Crystal, System, Method, Remark, Result
amorphous InGaZnO4, "Zn atom (neighbours O at 2.09, 2.11, 2.11 and 2.28 Å; H at 1.61 Å; nearest metal Zn at 2.75 Å; 1.61 Å from the defect) at interstitial H (charge -1; as H on metal; nearest metals Zn at 1.6 Å, Zn at 1.8 Å, In at 2.7 Å, In at 2.7 Å and Zn at 3.2 Å)", r2SCAN meta-GGA, such values missed their lab check; a learned potential made the glass; usually not the lowest form at this charge; includes a lasting rearrangement of the glass, QCC C_Q for Zn-67 -12.3 MHz; asymmetry parameter of the nuclear quadrupole interaction 0.60
a-Hf2Si2O5N2, "reaction Si-O + H2O → Si-OH + H-O of one molecule with one Si-O bond, a single typical 1.59 Å bond between the attacked Si (bound to 3 O, 1 N) and the leaving O (bound to 2 Si, bond angle 171°)", transition-state theory on r2SCAN+rVV10, "not checked against measurements; a learned potential made the glass; other bonds change too; the search is unsure in glasses with a metal; the highest of 2 saddles; includes the molecule's move from another atom, where it may react more easily; rough, as the saddle's unstable mode wasn't resolved; the attacked bond doesn't fully break; a higher saddle may lie on the way; no tunnelling or back reaction", "log10(k/s⁻¹) at 400 °C, with the molecule already next to the bond -7.9; log10(k/s⁻¹) at 900 °C, with the molecule already next to the bond 1.1"